Calculations on the reaction SiHF2* → SiHF* + F* on Ru(0001) with optB88-vdW//rev-vdW-DF2 (remark: the same calculation in rev-vdW-DF2 missed its lab check; further bonds break past the saddle) yield an activation energy from the adsorbed reactant of 1.16 eV. Calculations on the reaction CHCHCHCCCHO* → CHCCCHO* + C2H2* on Mo(110) with optB88-vdW//rev-vdW-DF2 (remark: the same calculation in rev-vdW-DF2 missed its lab check) yield an activation energy from the adsorbed reactant of 0.55 eV.